Simulation summary

Task: estimate the DFT-PBEsol result for Rh<sub>2</sub>Si (space group Pnma, #62) (Co2Si-type structure, axes b < a < c, in tension along [010], other stresses relaxed).
Answer: true tensile stress (at 1% tensile strain) 2.36 GPa, true tensile stress (at 2.5% tensile strain) 5.80 GPa, true tensile stress (at 5% tensile strain) 10.9 GPa, true tensile stress (at 7.5% tensile strain) 14.9 GPa and true tensile stress (at 10% tensile strain) 17.8 GPa

Q: What does DFT-r2SCAN give for NbN (space group Fm-3m) (in tension along [210], other stresses relaxed) (remark: in r2SCAN the structure is unstable, or nearly so, even before it's strained)?
A: The true tensile stress (at 1% tensile strain) is 2.92 GPa, the true tensile stress (at 2.5% tensile strain) is 7.55 GPa, the true tensile stress (at 3.8% tensile strain) is 10.6 GPa, the true tensile stress (at 4.4% tensile strain) is 11.8 GPa, the true tensile stress (at 5% tensile strain) is 12.9 GPa and the true tensile stress (at 6.2% tensile strain) is 14.4 GPa.

Q: What does RPBE give for Ge<sub>3</sub>N<sub>4</sub> (space group P6<sub>3</sub>/m, #176) (β-Si3N4-type structure, in tension along [0001], other stresses relaxed)?
A: The true tensile stress (at 15% tensile strain) is 29.5 GPa, the true tensile stress (at 17.5% tensile strain) is 30.7 GPa, the true tensile stress (at 20% tensile strain) is 31.1 GPa, the true tensile stress (at 22.5% tensile strain) is 31.1 GPa, the true tensile stress (at 25% tensile strain) is 30.9 GPa and the true tensile stress (at 27.5% tensile strain) is 28.2 GPa.

Task: estimate the DFT-r2SCAN result for GeTe (space group R3m, #160) (polar rhombohedral structure, in tension along [2-1-10], other stresses relaxed) (remark: past the first instability in r2SCAN).
Answer: true tensile stress (at 5% tensile strain) 3.22 GPa, true tensile stress (at 7.5% tensile strain) 4.63 GPa, true tensile stress (at 10% tensile strain) 5.84 GPa, true tensile stress (at 12.5% tensile strain) 6.83 GPa, true tensile stress (at 15% tensile strain) 7.48 GPa and true tensile stress (at 17.5% tensile strain) 7.83 GPa

Q: What does DFT-PBEsol give for SiC (space group F-43m, #216) (under a constant hydrostatic pressure of 4 GPa, in tension along [100], other stresses relaxed, stress and strain counted from the hydrostatic state)?
A: The true tensile stress (at 30% tensile strain) is 96.2 GPa, the true tensile stress (at 32.5% tensile strain) is 97.9 GPa, the true tensile stress (at 35% tensile strain) is 97.3 GPa and the true tensile stress (at 37.5% tensile strain) is 94.8 GPa.

Q: What does rev-vdW-DF2 give for Sb<sub>2</sub>Te<sub>3</sub> (space group R-3m, #166) (tetradymite structure, in tension along [10-10], other stresses relaxed)?
A: The true tensile stress (at 1% tensile strain) is 0.51 GPa, the true tensile stress (at 2.5% tensile strain) is 1.23 GPa and the true tensile stress (at 5% tensile strain) is 2.35 GPa.

Task: estimate the RPBE result for NiSi2 (space group Fm-3m) (fluorite-type structure, in tension along [110], other stresses relaxed).
Answer: true tensile stress (at 15% tensile strain) 15.2 GPa

Q: What does RPBE give for Ti<sub>5</sub>Si<sub>3</sub> (space group P6<sub>3</sub>/mcm, #193) (Mn5Si3-type structure, in tension along [10-10], other stresses relaxed) (remark: past the first instability in r2SCAN)?
A: The true tensile stress (at 20% tensile strain) is 26.2 GPa, the true tensile stress (at 22.5% tensile strain) is 27.1 GPa, the true tensile stress (at 25% tensile strain) is 27.5 GPa, the true tensile stress (at 27.5% tensile strain) is 27.2 GPa and the true tensile stress (at 30% tensile strain) is 18.1 GPa.

Task: estimate the DFT-PBEsol result for an ordered alloy with As substituting for 1 of 8 P atoms in InP (space group F-43m, #216) (neutral In8P7As cell of symmetry F-43m, in tension along [111], other stresses relaxed).
Answer: true tensile stress (at 1% tensile strain) 1.03 GPa, true tensile stress (at 2.5% tensile strain) 2.59 GPa, true tensile stress (at 5% tensile strain) 5.07 GPa, true tensile stress (at 7.5% tensile strain) 7.36 GPa, true tensile stress (at 10% tensile strain) 9.36 GPa and true tensile stress (at 12.5% tensile strain) 10.9 GPa

Task: estimate the DFT-PBEsol result for ScN (space group Fm-3m, #225) (in tension along [111], other stresses relaxed) (remark: past the first instability in r2SCAN).
Answer: true tensile stress (at 25% tensile strain) 79.0 GPa, true tensile stress (at 27.5% tensile strain) 82.6 GPa, true tensile stress (at 30% tensile strain) 85.6 GPa, true tensile stress (at 32.5% tensile strain) 86.9 GPa, true tensile stress (at 35% tensile strain) 88.7 GPa and true tensile stress (at 37.5% tensile strain) 89.0 GPa

Q: What does DFT-r2SCAN give for an ordered alloy with Si substituting for 1 of 16 Ge atoms in Ge (space group Fd-3m, #227) (neutral Ge15Si cell of symmetry R3m, in tension along [111], other stresses relaxed)?
A: The true tensile stress (at 1% tensile strain) is 1.59 GPa, the true tensile stress (at 2.5% tensile strain) is 3.77 GPa, the true tensile stress (at 5% tensile strain) is 6.96 GPa, the true tensile stress (at 7.5% tensile strain) is 9.76 GPa, the true tensile stress (at 10% tensile strain) is 11.9 GPa and the true tensile stress (at 12.5% tensile strain) is 13.6 GPa.

Task: estimate the DFT-r2SCAN result for Rh (space group Fm-3m, #225) (under a constant hydrostatic pressure of 4 GPa, in tension along [111], other stresses relaxed, stress and strain counted from the hydrostatic state) (remark: run without spin, though a magnetic state lies lower at the highest stress).
Answer: true tensile stress (at 1% tensile strain) 4.94 GPa, true tensile stress (at 2.5% tensile strain) 11.7 GPa, true tensile stress (at 5% tensile strain) 21.3 GPa and true tensile stress (at 7.5% tensile strain) 28.7 GPa

Q: What does RPBE give for TaAl<sub>3</sub> (space group I4/mmm, #139) (D022 structure, under a constant hydrostatic pressure of 4 GPa, in tension along [001], other stresses relaxed, stress and strain counted from the hydrostatic state)?
A: The true tensile stress (at 15% tensile strain) is 28.0 GPa.

Task: estimate the RPBE result for PtAl<sub>2</sub> (space group Fm-3m, #225) (fluorite-type structure, under a constant hydrostatic pressure of 4 GPa, in tension along [100], other stresses relaxed, stress and strain counted from the hydrostatic state) (remark: past the first instability in r2SCAN).
Answer: true tensile stress (at 40% tensile strain) 32.0 GPa, true tensile stress (at 42.5% tensile strain) 33.4 GPa, true tensile stress (at 45% tensile strain) 34.6 GPa, true tensile stress (at 47.5% tensile strain) 35.5 GPa, true tensile stress (at 50% tensile strain) 36.2 GPa and true tensile stress (at 52.5% tensile strain) 36.6 GPa

Task: estimate the RPBE result for Mo<sub>5</sub>Si<sub>3</sub> (space group I4/mcm, #140) (W5Si3-type structure, in tension along [001], other stresses relaxed) (remark: past the first instability in r2SCAN).
Answer: true tensile stress (at 10% tensile strain) 19.8 GPa, true tensile stress (at 12.5% tensile strain) 21.7 GPa, true tensile stress (at 15% tensile strain) 22.9 GPa, true tensile stress (at 17.5% tensile strain) 23.9 GPa, true tensile stress (at 20% tensile strain) 24.9 GPa and true tensile stress (at 22.5% tensile strain) 25.5 GPa

Task: estimate the RPBE result for Co (space group P6<sub>3</sub>/mmc, #194) (in uniaxial strain normal to (10-10), lateral lattice held).
Answer: true tensile stress (at 1.2% tensile strain) 3.73 GPa, true tensile stress (at 3% tensile strain) 8.69 GPa, true tensile stress (at 6% tensile strain) 15.5 GPa, true tensile stress (at 9% tensile strain) 20.5 GPa and true tensile stress (at 12% tensile strain) 24.0 GPa